{"compound": "Na2CaPbCl6", "space_group": "R3", "method": "r²SCAN + spin-orbit coupling", "valence-band spin-splitting energy [meV]": 0.00, "conduction-electron spin splitting [meV]": 83, "spin-splitting coefficient α_CB [eV Å]": 0.37}
{"compound": "Mg₂Zn₃SeS₄", "space_group": "I4̄m2, #119", "method": "HSE06", "calculated minimum direct band gap [eV]": 3.53, "calculated band gap with SOC [eV]": 3.50}